r²SCAN predicts that InAl₃Ga₂N₆ (space group Cm) has a D_calc of 5.062 g cm⁻³, a mean distance to the closest neighbouring atom of 1.917 angstrom, a length of lattice vector a of 5.550 angstrom, a b lattice parameter of 9.600 angstrom, a lattice constant c of 5.163 angstrom and a conventional unit cell angle β of 90.05 deg.